{"compound": "gaseous Ir(SiH3)2(hfac)(CO)2", "system": "hfac: hexafluoroacetylacetonate", "method": "ωB97X-D3(BJ)", "dipole moment [D]": 1.91}